DFT results

We ran r²SCAN on Cu2InAlTe4 in I-4 and found that its optical dielectric constant calculated with r2SCAN is 9.93.
We ran r²SCAN on wurtzite-stannite HgCu₂SiS₄ and found that its optical dielectric constant calculated with r2SCAN is 8.06.